DFT results

Within B2GP-PLYP-D3(BJ)//ωB97X-D3(BJ), the reaction TaCl4Br(g) + e⁻ → TaCl3Br⁻(g) + Cl(g) (remark: not checked against measurements; a ground state's spin is unsure) is found to have an E_th (thermochemical, 0 K) of 1.90 eV.
an isolated pair of neutral Sc and I atoms (lowest electronic state found, head-on collision, by centre-of-mass energy) was studied in scalar-relativistic LDA (remark: not checked against measurements), where its distance of closest approach at 1 eV equals 1.917 Å, its distance of closest approach at 3 eV equals 1.847 Å, its distance of closest approach at 10 eV equals 1.685 Å, its distance of closest approach at 30 eV equals 1.457 Å, its distance of closest approach at 100 eV equals 1.149 Å and its distance of closest approach at 300 eV equals 0.866 Å.
GaMe2(OiPr) adsorbed on bare Cu(111) (coverage 0.67 per nm², intact) was studied in r²SCAN+rVV10, where its net Bader charge of the adsorbate equals -0.22 e and its Δφ upon adsorption equals -0.49 eV.
Within r²SCAN+rVV10, Pt_5 cluster on the clean ZrN(100) surface (lowest flat-lying form) is found to have a shortest intracluster Pt–Pt distance of 2.57 Å, a minimum distance to surface Zr atoms of 2.60 Å, a cluster net charge from Bader analysis of -3.49 e, a net Hirshfeld spin moment of the cluster of 0.7 Bohr magnetons and a binding energy of the cluster to the surface, relative to the free cluster in the same frozen geometry (positive if bound) of 16.77 eV.